| formula | space group | system | theory | remark | result |
|---|---|---|---|---|---|
| diamond cubic Si | Fd-3m | S on Si's site next to Sn on Si's site, net spin 0 μB at charge +2 and 1 μB at charge +1 | r2SCAN meta-GGA | other motions may carry the capture; such barriers missed their lab check, and real ones can be far lower | Marcus capture barrier (electron capture at charge +2) 1.62 eV |
| alpha-Al2O3 | R-3c, #167 | H in an interstitial position, total magnetic moment 0 μB for q = +1 and 1 μB for q = 0 | DD-r²SCAN | one charge is never the lowest (negative U); other motions may carry the capture; one vibration describes it poorly; from an extrapolated curve; such barriers missed their lab check, and real ones can be far lower | Marcus capture barrier (hole capture at charge 0) 0.35 eV |
| GaN | - | Rh in an interstitial position, total magnetic moment 0 μB for q = +3 and 1 μB for q = +2 | r2SCAN meta-GGA | such barriers missed their lab check, and real ones can be far lower | Marcus capture barrier (electron capture at charge +3) 0.42 eV; classical capture barrier from the configuration-coordinate curves (hole capture at charge +2) 0.01 eV; Marcus capture barrier (hole capture at charge +2) 0.01 eV |
| β-Si3N4 | - | defect pair of the N vacancy and Ge replacing Si, 3-fold Si-coordinated N site, mean distance 1.74 Å, total magnetic moment 0 μB for q = +1 and 1 μB for q = 0, metastable configuration for q = 0 | DD-r²SCAN | such barriers missed their lab check, and real ones can be far lower | Marcus capture barrier (electron capture at charge +1) 1.27 eV |
| quartz (SiO2) | P3221, #154 | Zn replacing Si, overall spin moment 1 μB when the defect charge is +1, 0 μB when it is 0, metastable arrangement when it is +1 | HISS | it has rearranged away from the named sites; the same atoms are lower as another defect; one vibration describes it poorly; the carrier changes its orbital on the way; such barriers missed their lab check, and real ones can be far lower | Marcus capture barrier (hole capture at charge 0) 0.01 eV |
| monoclinic HfO2 | P21/c, #14 | Co replacing Hf, total magnetic moment 4 μB for q = -1 and 3 μB for q = -2 | r2SCAN meta-GGA | the host also self-traps holes; such barriers missed their lab check, and real ones can be far lower | Marcus capture barrier (hole capture at charge -2) 0.28 eV |
| wurtzite AlN | P63mc | vacancy of Al, net spin 2 μB at charge -1 and 1 μB at charge -2 | HISS | such barriers missed their lab check, and real ones can be far lower | Marcus capture barrier (electron capture at charge -1) 2.26 eV; Marcus capture barrier (hole capture at charge -2) 1.15 eV |
| InGaZnO4 | P2/m, #10 | O vacancy, ordered cation arrangement, at the O site with 3 In and 1 Zn nearest neighbours, mean distance 2.12 Å, net magnetization 1 μB in charge state +1 and 0 μB in charge state 0, metastable structure in charge state 0 | DD-r²SCAN | one charge is never the lowest (negative U); one vibration describes it poorly; such barriers missed their lab check, and real ones can be far lower | Marcus capture barrier (electron capture at charge +1) 0.00 eV; classical capture barrier from the configuration-coordinate curves (hole capture at charge 0) 0.98 eV; Marcus capture barrier (hole capture at charge 0) 0.95 eV |
| 4H-SiC | - | Ir in an interstitial position, total magnetic moment 0 μB for q = +1 and 1 μB for q = 0 | HISS | such barriers missed their lab check, and real ones can be far lower | Marcus capture barrier (hole capture at charge 0) 0.71 eV |
| β-Ga2O3 | - | Tc replacing Ga, 4-fold O-coordinated Ga site, mean distance 1.84 Å, total magnetic moment 1 μB for q = +3 and 2 μB for q = +2, metastable configuration for q = +2 | HSE06 hybrid DFT | such barriers missed their lab check, and real ones can be far lower | Marcus capture barrier (electron capture at charge +3) 0.98 eV |
| monoclinic ZrO2 | - | Mo replacing Zr, total magnetic moment 2 μB for q = 0 and 3 μB for q = -1 | HISS | such barriers missed their lab check, and real ones can be far lower | Marcus capture barrier (electron capture at charge 0) 0.03 eV |
| zinc-blende SiGe | F-43m | N on Si's site, an ordered alloy, net spin 0 μB at charge +1 and 1 μB at charge 0 | DD-r²SCAN | such barriers missed their lab check, and real ones can be far lower | Marcus capture barrier (electron capture at charge +1) 2.33 eV; classical capture barrier from the configuration-coordinate curves (hole capture at charge 0) 1.11 eV; Marcus capture barrier (hole capture at charge 0) 1.07 eV |